Calculated properties

| Crystal | Space group | Functional | Average Te nearest-neighbor distance [Å] |
|---|---|---|---|
| ordered AlGaTe0.5S0.5Se2 | #6 | r2SCAN+D3(BJ) | 2.512 |
| PdTe5 | #10 | r²SCAN | 2.802 |